{"compound": "BN (boron nitride)", "space_group": "#216", "system": "Be_B-C_N complex, charge -1, spin 1/2, about C3v symmetry, nucleus: B with 4 N at 1.55 to 1.57 Å, 3.83 Å from the atom with the most spin, mean of 3 alike", "method": "hybrid DFT (HSE06)", "remark": "in a test radical the isotropic part was over 25% off the all-electron value", "principal ¹¹B hyperfine value (smallest in size) [MHz]": 2.26, "principal ¹¹B hyperfine value (middle in size) [MHz]": 2.29, "principal ¹¹B hyperfine value (largest in size) [MHz]": 5.26, "core-polarization part of the isotropic ¹¹B hyperfine coupling [MHz]": -0.50}